Relaxed structures from a DFT study of one N2 molecule in amorphous Hf2Si2O5N2

They can include metastable forms, forms that only their symmetry keeps from distorting, and reference structures, such as a clean host or a free molecule. Many lattices were held, and may come from another functional. Learned potentials proposed many of the starting structures, and made any amorphous part.

A cell of the film with one added N2 (20 Hf, 22 N, 50 O and 20 Si atoms), relaxed in r2SCAN+rVV10:
112
Lattice="11.173 -0.1768 -0.0694 -0.1798 10.9036 -0.0753 -0.0705 -0.0753 11.4822" pbc="T T T"
Si 7.146 10.194 -0.095
O 7.736 0.858 0.129
O 3.356 8.675 0.288
O 4.848 4.995 0.464
O 9.622 6.127 0.488
N 5.767 7.52 0.595
Hf 9.818 8.269 0.72
O 4.122 0.26 0.978
N 6.611 3.285 1.047
O 0.699 4.638 0.953
Hf 3.808 6.683 1.114
O 10.315 10.156 1.14
Si 7.484 1.907 1.389
O 6.915 9.835 1.538
O 1.369 1.431 1.794
Si 6.712 8.196 1.798
O 8.982 2.145 2.014
O 8.268 7.698 2.042
O 0.059 7.596 2.054
Si 0.37 0.193 2.226
O 3.192 4.93 2.19
Hf 1.864 3.469 2.307
Hf 10.507 5.451 2.335
Hf 5.044 3.927 2.449
O 3.635 2.405 2.504
O 6.585 1.293 2.614
Hf 3.204 0.443 2.742
O 5.809 5.714 2.906
N 3.207 7.551 2.919
N 1.273 10.083 2.937
O 8.748 5.163 3.059
N 11.035 3.562 3.185
Si 9.963 2.269 3.273
O 10.742 0.769 3.419
N 6.209 8.259 3.441
Hf 1.343 8.046 3.623
N 4.319 9.992 3.649
Si 4.498 8.233 3.745
Hf 6.37 10.618 3.656
Hf 7.407 6.38 3.824
O 2.179 3.666 4.342
O 5.398 3.601 4.404
O 8.281 -0.123 4.592
N 0.12 6.379 4.556
O 10.743 8.747 4.652
O 9.328 2.337 4.777
N 2.68 0.86 4.87
Hf 0.611 10.715 5.01
O 8.759 7.031 5.291
Si 2.31 2.403 5.382
Hf 0.123 4.291 5.356
Si 10.34 7.38 5.441
O 4.329 7.886 5.352
O 1.978 9.209 5.404
O 5.707 0.733 5.534
Si 9.002 0.901 5.614
Hf 3.795 10.136 5.651
Si 5.658 4.395 5.753
N 6.755 5.716 5.781
O 0.772 2.424 5.926
N 10.354 0.141 6.254
O 4.326 5.331 6.325
O 3.242 2.937 6.592
O 1.702 5.12 6.616
O 7.972 1.46 6.718
Si 6.35 1.556 6.83
O 5.469 9.346 6.816
N 5.892 3.236 7.001
Si 3.133 4.475 7.034
N 10.15 4.687 6.962
Hf 5.536 7.28 6.972
Hf 8.409 5.937 7.181
N 10.306 7.413 7.218
O 3.591 0.034 7.558
Si 10.722 0.351 7.868
O 7.536 7.784 7.908
Hf 0.581 6.163 7.964
O 1.153 0.221 8.184
O 6.058 0.855 8.264
O 7.939 4.055 8.349
O 10.458 1.834 8.384
O 6.108 5.712 8.405
Si 6.296 4.058 8.456
O 1.869 7.549 8.532
O 3.277 4.539 8.629
Hf 4.967 10.073 8.604
O 9.693 10.232 8.702
Si 2.621 0.44 8.815
Hf 9.93 3.592 8.81
O 4.927 7.909 8.848
Hf 9.345 8.357 8.894
O 3.07 1.923 9.267
O 8.979 6.234 9.418
N 0.399 4.926 9.578
Si 3.612 3.378 9.741
N 5.387 3.497 9.836
N 2.996 10.163 9.837
Hf 6.391 7.434 10.188
Hf 1.781 8.199 10.337
O 10.884 8.162 10.424
N 5.592 9.85 10.599
O 9.15 3.77 10.673
N 0.533 0.823 10.82
Si 8.776 5.309 10.775
N 8.053 8.774 10.763
N 0.067 1.829 10.897
O 7.117 5.409 10.899
O 2.566 3.722 10.961
Si 1.386 4.945 10.98
N 2.172 6.421 11.233
Si 6.028 4.172 11.288
Si 3.981 9.988 11.256

A cell of the film with one added N2 (20 Hf, 22 N, 50 O and 20 Si atoms), relaxed in r2SCAN+rVV10:
112
Lattice="11.173 -0.1768 -0.0694 -0.1798 10.9036 -0.0753 -0.0705 -0.0753 11.4822" pbc="T T T"
Si 7.126 10.165 -0.044
O 7.71 0.811 0.302
O 3.357 8.664 0.283
O 4.84 4.99 0.454
O 9.618 6.14 0.497
N 5.77 7.5 0.582
Hf 9.808 8.278 0.722
O 0.684 4.64 0.935
O 4.144 0.249 0.974
N 6.569 3.263 1.062
Hf 3.798 6.677 1.101
O 10.316 10.178 1.072
Si 7.444 1.912 1.482
O 1.339 1.442 1.642
O 6.861 9.798 1.581
Si 6.69 8.156 1.817
Si 0.369 0.224 2.15
O 8.943 2.204 2.06
O 0.05 7.612 2.062
O 8.259 7.694 2.06
O 3.173 4.923 2.165
Hf 1.846 3.453 2.262
Hf 10.514 5.463 2.33
O 3.612 2.391 2.486
Hf 5.013 3.927 2.451
Hf 3.206 0.425 2.723
O 6.554 1.308 2.708
O 5.828 5.695 2.893
N 3.191 7.54 2.917
N 1.255 10.114 2.903
O 8.765 5.159 3.07
N 11.048 3.574 3.175
Si 9.969 2.291 3.276
O 10.754 0.793 3.37
N 6.191 8.218 3.464
Hf 1.335 8.074 3.621
N 4.318 9.976 3.636
Hf 6.372 10.59 3.684
Hf 7.414 6.368 3.832
Si 4.479 8.218 3.751
O 2.194 3.672 4.308
O 5.373 3.62 4.41
O 8.295 -0.119 4.615
N 0.126 6.396 4.566
O 10.73 8.778 4.675
N 2.691 0.86 4.843
O 9.353 2.35 4.787
Hf 0.594 10.763 4.988
Si 2.332 2.41 5.341
Hf 0.133 4.291 5.344
O 8.764 7.033 5.292
Si 10.342 7.395 5.445
O 4.292 7.899 5.366
O 1.958 9.239 5.373
O 5.682 0.747 5.499
Si 9.002 0.924 5.629
Hf 3.783 10.134 5.637
Si 5.644 4.426 5.749
N 6.749 5.739 5.795
O 0.786 2.402 5.865
N 10.359 0.21 6.302
O 4.31 5.35 6.323
O 3.248 2.934 6.569
O 1.696 5.097 6.612
O 7.93 1.503 6.686
Si 6.299 1.595 6.78
O 5.499 9.349 6.797
N 5.882 3.274 6.995
Si 3.132 4.468 7.028
N 10.149 4.646 6.966
Hf 5.535 7.288 6.968
Hf 8.431 5.944 7.189
N 10.297 7.393 7.227
O 3.619 0.004 7.55
Si 10.846 0.369 7.9
O 7.54 7.794 7.925
Hf 0.569 6.135 7.961
O 1.236 0.096 8.128
O 5.953 0.892 8.193
O 7.933 4.116 8.35
O 6.065 5.733 8.435
O 10.849 1.845 8.53
Si 6.287 4.086 8.458
O 1.867 7.522 8.52
O 3.277 4.522 8.622
Hf 4.984 10.061 8.594
O 9.829 10.214 8.71
Si 2.656 0.419 8.805
Hf 9.935 3.515 8.808
O 4.934 7.919 8.845
Hf 9.362 8.363 8.908
N 8.464 1.675 9.303
O 3.073 1.908 9.251
N 8.027 0.665 9.429
O 8.957 6.27 9.439
N 0.372 4.914 9.573
Si 3.608 3.362 9.737
N 5.39 3.485 9.834
N 3.005 10.151 9.84
Hf 6.408 7.408 10.173
Hf 1.785 8.184 10.321
O 10.892 8.145 10.431
N 5.598 9.858 10.597
O 9.215 3.789 10.69
Si 8.794 5.312 10.776
N 8.056 8.772 10.789
O 2.553 3.708 10.949
O 7.13 5.375 10.906
Si 1.374 4.934 10.963
N 2.17 6.407 11.216
Si 6.022 4.158 11.295
Si 3.991 9.975 11.253

A cell of the film with one added N2 (20 Hf, 22 N, 50 O and 20 Si atoms), relaxed in r2SCAN+rVV10:
112
Lattice="11.173 -0.1768 -0.0694 -0.1798 10.9036 -0.0753 -0.0705 -0.0753 11.4822" pbc="T T T"
Si 7.215 10.199 -0.089
N 4.049 1.793 0.007
O 7.79 0.865 0.123
O 3.473 8.455 0.055
O 9.649 6.131 0.436
O 4.858 4.979 0.461
N 5.812 7.509 0.636
Hf 9.851 8.268 0.672
O 0.669 4.565 0.899
N 6.664 3.323 1.018
Hf 3.806 6.642 1.099
O 10.36 10.162 1.054
O 3.999 10.626 1.193
Si 7.503 1.918 1.374
O 6.996 9.848 1.544
O 1.393 1.402 1.643
Si 6.764 8.219 1.814
O 8.98 2.138 2.033
O 0.09 7.589 2.007
O 8.318 7.701 2.039
Si 0.402 0.199 2.148
Hf 1.859 3.414 2.245
O 3.182 4.883 2.172
Hf 10.521 5.442 2.284
Hf 5.063 3.913 2.439
O 3.663 2.343 2.494
O 6.571 1.298 2.579
Hf 3.215 0.401 2.829
O 5.793 5.707 2.909
N 3.255 7.595 2.879
N 1.27 10.084 2.915
O 8.763 5.144 3.008
N 11.053 3.559 3.135
Si 9.992 2.267 3.255
O 10.792 0.779 3.369
N 6.251 8.279 3.453
Hf 1.363 8.033 3.571
Hf 6.399 10.66 3.699
Hf 7.43 6.363 3.787
Si 4.538 8.255 3.75
N 4.367 10.011 3.76
O 2.152 3.57 4.28
O 5.448 3.572 4.374
N 0.139 6.377 4.494
O 8.334 -0.058 4.618
O 10.723 8.736 4.602
O 9.417 2.364 4.787
N 2.632 0.819 4.941
Hf 0.584 10.662 4.983
O 8.785 7.009 5.245
Hf 0.132 4.282 5.306
Si 2.303 2.389 5.407
Si 10.36 7.356 5.39
O 4.348 7.882 5.353
O 1.96 9.156 5.383
O 5.767 0.762 5.548
Si 9.066 0.947 5.654
Si 5.698 4.394 5.71
N 6.806 5.698 5.729
Hf 3.763 10.082 5.707
O 0.818 2.527 6.059
O 4.383 5.361 6.249
N 10.44 0.231 6.313
O 3.327 2.991 6.502
O 1.737 5.172 6.496
O 8.034 1.514 6.754
Si 6.398 1.586 6.836
O 5.47 9.379 6.819
Si 3.162 4.53 6.925
N 10.172 4.672 6.921
N 5.93 3.258 6.975
Hf 5.604 7.311 6.956
Hf 8.429 5.926 7.14
N 10.35 7.404 7.167
O 3.583 0.009 7.61
O 7.587 7.818 7.785
Hf 0.611 6.149 7.893
Si 10.762 0.356 7.969
O 6.086 0.885 8.271
O 7.97 4.055 8.329
O 6.196 5.756 8.329
O 1.147 0.107 8.366
Si 6.33 4.105 8.41
O 3.265 4.63 8.522
O 1.923 7.518 8.478
Hf 5.002 10.103 8.617
O 10.601 1.789 8.653
O 9.604 10.234 8.657
Hf 9.959 3.568 8.771
O 4.986 7.935 8.834
Hf 9.359 8.346 8.829
Si 2.634 0.464 8.871
O 3.021 2.018 9.105
O 8.955 6.263 9.376
N 0.37 4.954 9.527
Si 3.585 3.464 9.624
N 5.373 3.624 9.767
N 3.047 10.237 9.931
Hf 6.415 7.48 10.232
Hf 1.784 8.155 10.276
O 10.892 8.164 10.362
O 9.179 3.78 10.628
N 5.661 9.808 10.605
Si 8.797 5.319 10.723
O 2.554 3.797 10.847
N 8.091 8.77 10.752
Si 1.335 4.949 10.942
O 7.138 5.431 10.874
N 5.039 1.536 11.194
Si 6.051 4.206 11.256
N 2.081 6.416 11.268
Si 4.056 9.829 11.278

A cell of the film with one added N2 (20 Hf, 22 N, 50 O and 20 Si atoms), relaxed in r2SCAN+rVV10:
112
Lattice="10.8754 -0.0649 -0.2074 -0.0651 11.0764 -0.2528 -0.2066 -0.2568 11.6955" pbc="T T T"
Si 6.732 6.016 -0.1
N 5.216 6.912 -0.136
Si 10.188 3.793 0.016
N 9.957 5.5 0.322
O 8.617 10.692 0.325
N 1.008 3.444 0.548
N 2.92 9.203 0.588
O 8.986 2.962 0.707
O 2.954 5.077 0.714
Hf 7.017 2.788 0.803
N 0.73 7.744 0.9
Hf 1.347 1.286 0.956
Hf 4.914 8.654 1.078
O 6.594 0.825 1.183
Si 10.801 6.42 1.457
O 6.97 8.729 1.547
Hf 4.77 5.329 1.573
Si 1.61 8.993 1.626
Si 1.865 4.355 1.734
N 7.096 5.983 1.665
O 0.749 10.403 1.683
O 3.106 1.517 1.82
O 5.14 3.22 1.757
Hf 7.286 10.622 2.263
O 0.915 5.439 2.443
O 4.186 7.288 2.449
O 5.172 10.202 2.466
O 0.308 1.722 2.614
Si 4.014 2.486 2.699
O 9.949 7.051 2.661
Hf 8.154 7.619 2.85
O 8.967 9.607 2.919
O 7.53 3.468 2.956
N 2.926 3.873 3.037
Si 7.013 5.046 3.124
Hf 10.463 0.072 3.215
O 2.104 8.708 3.154
O 8.621 1.169 3.462
O 5.458 5.118 3.49
Si 3.322 7.79 3.809
O 4.68 1.64 3.893
Si 8.361 2.637 4.126
O 7.987 5.778 4.152
O 6.808 10.473 4.345
Hf 4.765 10.83 4.361
O 9.678 3.481 4.515
Si 2.688 4.719 4.53
N 2.617 6.444 4.569
O 7.754 8.013 4.841
N 4.207 8.803 4.863
O 0.464 0.009 5.138
O 1.269 4.379 5.273
O 7.343 2.537 5.404
Si 7.564 9.499 5.435
N 2.836 0.962 5.555
O 3.738 4.138 5.63
Si 10.607 4.293 5.614
N 10.358 5.945 6.025
N 2.351 1.793 6.114
N 8.933 10.09 6.141
Hf 8.299 6.332 6.22
O 5.913 6.253 6.283
Hf 1.495 6.789 6.304
O 5.215 0.529 6.486
Hf 4.96 7.979 6.633
O 6.534 9.378 6.703
Hf 0.021 10.441 6.664
Si 7.307 3.104 6.94
O 10.585 3.331 6.914
O 8.026 4.532 6.948
N 1.217 8.704 6.951
Hf 4.599 4.97 7.138
N 3.343 6.737 7.408
O 3.923 9.712 7.626
O 5.857 3.326 7.685
O 8.093 1.999 7.838
O 8.054 7.367 7.903
Hf 8.058 -0.008 7.977
Si 4.819 0.096 7.962
O 10.139 0.501 8.1
Si 2.323 9.356 8.063
O 1.794 -0.15 8.334
Hf 10.31 2.46 8.596
O 5.579 7.314 8.748
O 3.9 1.2 8.769
O 6.129 -0.082 8.886
N 3.965 4.675 9.169
N 1.416 2.438 9.297
Si 7.163 7.465 9.268
Si 2.33 1.037 9.464
O 10.177 6.554 9.569
Hf 3.782 6.694 9.641
N 2.523 8.677 9.612
Hf 5.159 3.066 9.84
O 8.473 -0.13 9.882
N 9.649 3.82 10.005
O 7.147 8.832 10.093
O 1.921 6.057 10.225
N 7.64 6.166 10.347
Hf 2.225 3.988 10.431
Si 9.255 5.495 10.367
O 10.424 9.315 10.364
Hf 0.694 7.728 10.573
O 6.476 1.687 10.662
Hf 6.597 10.689 10.716
Si 9.517 10.567 10.799
N 2.367 0.213 10.927
O 3.6 2.683 10.911
Si 3.045 9.821 10.879
O 4.727 9.778 11.03
O 10.463 0.832 11.129
N 5.968 4.156 11.438

A cell of the film with one added N2 (20 Hf, 22 N, 50 O and 20 Si atoms), relaxed in r2SCAN+rVV10:
112
Lattice="10.8754 -0.0649 -0.2074 -0.0651 11.0764 -0.2528 -0.2066 -0.2568 11.6955" pbc="T T T"
Si 6.741 6.013 -0.088
N 5.238 6.916 -0.148
Si 10.156 3.773 0.04
O 8.574 10.681 0.298
N 9.952 5.483 0.368
N 0.977 3.426 0.563
N 2.886 9.17 0.568
O 8.945 2.951 0.728
Hf 6.977 2.778 0.806
O 2.946 5 0.775
Hf 1.306 1.259 0.947
N 0.706 7.754 1
O 6.574 0.813 1.144
Hf 4.921 8.65 1.054
Si 10.796 6.395 1.512
O 6.987 8.699 1.545
Hf 4.767 5.299 1.56
N 7.101 5.971 1.67
Si 1.622 8.994 1.683
O 3.077 1.516 1.751
O 5.115 3.176 1.802
Si 1.834 4.299 1.783
O 0.782 10.414 1.764
Hf 7.346 10.606 2.189
O 4.209 7.273 2.415
O 5.197 10.196 2.401
O 0.901 5.4 2.482
O 0.254 1.722 2.595
Si 3.949 2.439 2.71
O 9.943 7.001 2.729
Hf 8.158 7.606 2.86
O 9.019 9.614 2.901
O 7.487 3.459 2.96
N 2.878 3.801 3.08
Si 6.986 5.04 3.126
O 2.171 8.713 3.193
Hf 10.513 0.105 3.304
O 8.619 1.161 3.458
O 5.426 5.112 3.48
Si 3.38 7.742 3.798
O 4.486 1.548 3.93
Si 8.338 2.626 4.109
O 7.93 5.787 4.166
O 6.831 10.485 4.286
Hf 4.801 10.765 4.31
O 9.659 3.485 4.432
N 2.652 6.394 4.528
Si 2.687 4.666 4.556
O 7.802 8.047 4.847
N 4.276 8.749 4.848
O 0.675 0.179 5.164
O 1.254 4.353 5.279
O 7.344 2.541 5.411
Si 7.644 9.561 5.38
Si 10.569 4.279 5.542
O 3.724 4.122 5.685
N 10.307 5.956 5.875
N 9.018 10.213 6.023
Hf 8.263 6.349 6.213
Hf 1.471 6.857 6.187
O 5.961 6.275 6.281
O 4.994 0.519 6.419
Hf 5.023 8.015 6.647
Hf 0.11 10.545 6.638
O 6.633 9.474 6.673
O 10.491 3.294 6.839
Si 7.311 3.119 6.948
N 1.224 8.751 6.905
O 8.033 4.545 6.957
Hf 4.603 5.017 7.141
N 3.403 6.824 7.361
O 5.861 3.352 7.691
O 3.957 9.697 7.659
O 8.088 2.002 7.84
N 1.134 5.547 7.841
Hf 8.097 -0.006 7.938
Si 4.782 0.123 7.935
O 8.097 7.388 7.92
Si 2.342 9.341 8.044
O 10.163 0.519 8.118
O 1.842 -0.142 8.316
Hf 10.3 2.483 8.585
N 0.987 4.882 8.725
O 5.625 7.286 8.744
O 6.139 -0.022 8.808
O 3.906 1.213 8.805
N 3.937 4.705 9.163
N 1.392 2.408 9.33
Si 7.193 7.465 9.282
Si 2.333 1.031 9.478
N 2.513 8.677 9.601
O 10.243 6.546 9.664
Hf 3.818 6.726 9.664
Hf 5.137 3.084 9.824
O 8.464 -0.168 9.852
N 9.602 3.811 10.034
O 7.119 8.836 10.098
Si 9.268 5.493 10.416
N 7.662 6.173 10.371
O 10.425 9.307 10.42
Hf 2.21 3.994 10.492
O 2.052 6.144 10.479
O 6.461 1.71 10.639
Hf 0.748 7.75 10.681
Hf 6.568 10.711 10.663
Si 9.492 10.555 10.79
N 2.337 0.196 10.93
O 3.589 2.68 10.903
Si 3.025 9.814 10.872
O 4.707 9.775 11.006
O 10.416 0.831 11.129
N 5.931 4.162 11.46

A cell of the film with one added N2 (20 Hf, 22 N, 50 O and 20 Si atoms), relaxed in r2SCAN+rVV10:
112
Lattice="10.8754 -0.0649 -0.2074 -0.0651 11.0764 -0.2528 -0.2066 -0.2568 11.6955" pbc="T T T"
N 6.107 4.396 -0.19
Si 6.692 5.995 -0.063
N 5.187 6.895 -0.132
Si 10.153 3.793 0.04
N 9.948 5.501 0.333
O 8.563 10.711 0.33
N 0.961 3.433 0.591
N 2.895 9.162 0.562
O 8.938 2.98 0.729
Hf 6.976 2.776 0.845
O 2.908 5.069 0.769
Hf 1.271 1.262 0.979
N 0.723 7.752 1.016
Hf 4.891 8.621 1.076
O 6.546 0.82 1.179
Si 10.763 6.402 1.488
O 6.943 8.709 1.535
Hf 4.741 5.26 1.611
N 7.039 5.953 1.711
Si 1.651 9.005 1.675
O 3.027 1.54 1.788
Si 1.814 4.341 1.783
O 0.79 10.409 1.797
O 5.104 3.149 1.852
Hf 7.286 10.616 2.235
O 5.163 10.181 2.442
O 0.858 5.421 2.495
O 4.251 7.228 2.477
O 0.195 1.683 2.617
O 9.806 6.959 2.641
Si 3.916 2.441 2.752
Hf 8.055 7.604 2.873
O 8.923 9.607 2.904
O 7.518 3.45 3.002
N 2.87 3.853 3.081
O 2.334 8.771 3.138
Si 6.973 5.016 3.178
Hf 10.49 0.079 3.37
O 8.608 1.148 3.524
O 5.417 5.063 3.539
Si 3.413 7.727 3.845
O 4.418 1.531 3.973
Si 8.341 2.618 4.178
O 7.915 5.775 4.216
N 0.114 8.984 4.184
O 6.789 10.466 4.332
Hf 4.756 10.742 4.349
O 9.647 3.473 4.579
Si 2.659 4.691 4.581
N 2.609 6.422 4.587
N 0.325 8.079 4.795
O 7.81 8.027 4.891
N 4.288 8.723 4.917
O 0.609 0.349 5.27
O 1.241 4.376 5.333
O 7.303 2.524 5.447
Si 7.618 9.54 5.418
O 3.706 4.109 5.681
Si 10.588 4.25 5.691
N 8.999 10.2 6.046
N 10.332 5.895 6.133
O 5.927 6.24 6.345
Hf 8.263 6.312 6.277
Hf 1.44 6.803 6.328
O 4.962 0.504 6.455
Hf 5.001 7.978 6.724
O 6.612 9.45 6.715
Hf 0.089 10.554 6.694
Si 7.288 3.086 6.988
O 10.567 3.268 6.969
O 8.014 4.509 7.004
N 1.202 8.736 7.033
Hf 4.57 4.962 7.168
N 3.353 6.754 7.42
O 5.839 3.312 7.73
O 3.939 9.69 7.715
O 8.086 1.969 7.863
O 8.027 7.374 7.95
Hf 8.072 -0.037 7.969
Si 4.767 0.115 7.974
Si 2.324 9.364 8.115
O 10.145 0.465 8.181
O 1.841 -0.115 8.352
Hf 10.289 2.433 8.669
O 6.125 -0.03 8.842
O 5.566 7.316 8.798
O 3.908 1.219 8.853
N 3.932 4.669 9.197
N 1.399 2.447 9.341
Si 7.144 7.459 9.325
Si 2.328 1.059 9.516
O 10.16 6.596 9.636
N 2.495 8.672 9.65
Hf 3.751 6.69 9.66
O 8.443 -0.183 9.881
Hf 5.12 3.054 9.87
N 9.62 3.829 10.027
O 7.111 8.825 10.145
O 1.898 6.062 10.28
Si 9.24 5.504 10.392
N 7.61 6.144 10.387
Hf 2.193 3.992 10.481
O 10.422 9.324 10.469
O 6.471 1.704 10.676
Hf 0.698 7.74 10.667
Hf 6.559 10.705 10.705
Si 9.477 10.572 10.818
Si 3.024 9.825 10.891
N 2.32 0.205 10.959
O 3.565 2.683 10.956
O 4.701 9.79 11.03
O 10.4 0.86 11.114

A cell of the film with one added N2 (20 Hf, 22 N, 50 O and 20 Si atoms), relaxed in r2SCAN+rVV10:
112
Lattice="10.8754 -0.0649 -0.2074 -0.0651 11.0764 -0.2528 -0.2066 -0.2568 11.6955" pbc="T T T"
N 5.181 6.882 -0.193
Si 6.682 5.984 -0.098
Si 10.159 3.747 0.026
O 8.544 10.764 0.282
N 9.915 5.451 0.382
N 0.985 3.412 0.53
N 2.865 9.145 0.48
O 8.931 2.923 0.682
O 2.91 5.057 0.714
Hf 6.968 2.744 0.792
Hf 1.31 1.23 0.893
N 0.759 7.688 0.974
Hf 4.891 8.618 1.002
O 6.501 0.789 1.094
Si 10.789 6.372 1.496
O 6.962 8.706 1.475
Hf 4.732 5.259 1.558
Si 1.632 8.974 1.643
O 3.051 1.522 1.719
Si 1.829 4.311 1.728
N 7.058 5.977 1.652
O 5.118 3.143 1.805
O 0.797 10.395 1.76
Hf 7.302 10.609 2.141
O 4.207 7.245 2.395
O 5.138 10.168 2.355
O 0.187 1.695 2.493
O 0.874 5.363 2.474
Si 3.932 2.424 2.692
O 9.939 7.021 2.694
Hf 8.148 7.614 2.807
O 8.988 9.615 2.824
O 7.522 3.469 2.943
N 2.893 3.829 3.02
Si 6.979 5.035 3.103
O 2.227 8.733 3.146
Hf 10.488 0.104 3.264
O 8.6 1.167 3.417
O 5.425 5.085 3.477
Si 3.388 7.728 3.781
O 4.427 1.518 3.914
Si 8.341 2.62 4.112
O 7.942 5.788 4.125
O 6.786 10.447 4.211
Hf 4.758 10.724 4.264
O 9.65 3.463 4.544
Si 2.67 4.664 4.517
N 2.62 6.397 4.51
O 7.884 8.047 4.811
N 4.311 8.699 4.844
O 0.767 0.268 5.054
O 1.256 4.336 5.263
Si 7.702 9.586 5.273
O 7.3 2.486 5.375
O 3.722 4.1 5.622
Si 10.606 4.282 5.629
N 9.071 10.368 5.778
N 10.377 5.954 6.012
O 5.938 6.231 6.25
Hf 8.297 6.278 6.161
Hf 1.534 6.82 6.228
O 5.002 0.477 6.371
Hf 0.179 10.596 6.489
Hf 5.074 7.984 6.635
O 6.755 9.45 6.621
N 1.366 8.801 6.689
Si 7.312 3.054 6.915
O 10.589 3.344 6.945
O 8.044 4.475 6.876
Hf 4.599 4.956 7.099
N 3.381 6.758 7.343
O 4.015 9.678 7.646
O 5.871 3.313 7.672
O 8.117 1.949 7.798
Hf 8.173 -0.081 7.873
Si 4.825 0.114 7.898
O 7.971 7.206 7.891
Si 2.382 9.351 7.946
O 10.218 0.496 8.026
N 9.441 9.036 8.057
O 1.881 -0.131 8.229
N 10.408 8.558 8.352
Hf 10.3 2.442 8.61
O 6.196 -0.035 8.745
O 5.56 7.302 8.742
O 3.946 1.203 8.777
N 3.938 4.666 9.124
N 1.422 2.433 9.258
Si 7.13 7.402 9.279
Si 2.348 1.04 9.414
N 2.476 8.669 9.514
Hf 3.745 6.681 9.59
O 10.15 6.574 9.723
O 8.497 -0.133 9.835
Hf 5.13 3.059 9.814
N 9.638 3.817 10.017
O 7.176 8.819 10.019
O 1.9 6.059 10.221
Hf 2.19 3.979 10.42
Si 9.226 5.468 10.434
N 7.604 6.122 10.368
O 6.465 1.692 10.608
Hf 0.723 7.75 10.645
Hf 6.573 10.697 10.605
O 10.472 9.376 10.663
Si 3.02 9.796 10.789
Si 9.491 10.634 10.81
N 2.337 0.188 10.858
O 3.572 2.681 10.891
O 4.704 9.747 10.927
O 10.42 0.918 11.04
N 5.901 4.125 11.469

A cell of the film with one added N2 (20 Hf, 22 N, 50 O and 20 Si atoms), relaxed in r2SCAN+rVV10:
112
Lattice="10.6183 -0.4815 -0.1056 -0.5127 11.6139 -0.2839 -0.089 -0.2561 11.6091" pbc="T T T"
Si 7.136 9.529 -0.246
O 2.118 4.377 -0.09
O 1.23 11.441 -0.066
Hf 5.862 0.912 -0.02
Hf 1.284 7.545 0.098
O 7.35 2.205 0.315
N 10.37 2.766 0.321
N 6.107 10.674 0.501
O 3.722 11.287 0.663
Si 2.916 0.667 0.927
O 4.431 3.949 0.919
Si 0.831 4.427 0.924
O 8.333 9.188 0.909
Si 5.546 5.135 0.991
O 0.526 9.161 1.115
O 0.362 5.971 1.222
O 4.333 8.775 1.415
Si 4.779 10.308 1.492
O 6.82 4.448 1.72
O 9.295 0.055 1.793
Si 7.107 2.852 1.767
O 5.077 6.31 1.994
O 2.486 7.076 2.053
Hf 9.985 1.846 2.177
O 5.794 1.953 2.187
Si 8.416 10.241 2.184
Si 4.045 7.523 2.414
N 2.688 1.227 2.493
N 1.299 4.046 2.5
Si 0.371 9.215 2.725
O 8.337 2.657 2.794
O 9.873 9.918 2.919
O 4.665 10.927 3.016
Si 2.071 2.718 3.234
O -0.327 7.777 3.208
O 7.215 10.071 3.201
Hf 1.057 5.997 3.42
N 1.716 9.859 3.484
Hf 4.604 1.411 3.691
N 0.621 1.96 3.865
N 3.549 3.177 4.006
N 4.435 7.883 4.015
O 7.783 6.864 4.183
Hf 1.458 0.122 4.28
N 6.802 4.435 4.519
Si 9.357 6.87 4.503
Hf 6.101 10.914 4.679
N 10.108 5.357 4.837
Hf 5.877 6.678 4.839
O 1.758 7.417 4.753
N 7.61 3.75 4.862
O 6.002 1.146 4.989
Hf 2.862 9.088 4.986
O 1.961 4.943 5.098
O 3.089 0.706 5.328
Si 3.374 4.121 5.392
O -0.223 11.295 5.545
O 9.766 8.016 5.568
O 8.326 -0.058 5.71
N 4.599 5.242 5.818
N 4.641 10.053 5.98
Hf 9.747 3.687 6.24
Si 9.758 0.195 6.364
O 10.135 1.75 6.418
Hf 1.421 6.471 6.537
O 2.988 3.071 6.612
O 1.74 9.73 6.642
N 6.1 7.566 6.652
Si 3.183 1.467 6.827
N 3.387 7.637 6.948
Si 4.816 8.624 6.867
Hf -0.224 9.669 7.137
O 8.154 3.776 7.325
Si 4.271 6.102 7.26
O 4.625 1.177 7.449
O 9.272 10.975 7.506
N 0.231 5.13 7.72
O 2.013 0.953 7.802
O 2.801 5.458 7.756
O 6.779 10.263 7.779
O 0.769 7.823 7.947
O 8.823 7.829 8.147
Hf 5.315 -0.416 8.356
O 4.697 9.059 8.498
O 5.234 5.879 8.57
Hf 6.988 8.441 8.662
Hf 2.479 8.968 8.699
Si 8.019 3.537 8.958
Hf 9.915 6.248 8.974
O 0.568 10.133 9.138
O 3.031 10.908 9.087
Hf 1.766 4.454 9.176
Hf 8.429 -0.047 9.295
O 6.417 3.543 9.264
N 8.834 2.113 9.402
O 1.012 2.63 9.642
Si 5.292 4.636 9.648
O 8.614 4.925 9.599
Hf 1.815 0.573 9.734
N 6.419 0.411 9.795
N 3.776 3.898 9.782
N 8.076 9.803 10.104
O 0.896 5.92 10.185
N 10.368 0.114 10.373
Si 10.185 1.81 10.369
O 2.474 8.113 10.451
O -0.413 8.046 10.621
O 6.39 8.024 10.564
Hf 10.061 9.635 10.834
O 5.723 5.326 11.083
N 3.318 1.514 11.294
Si 3.411 3.221 11.285
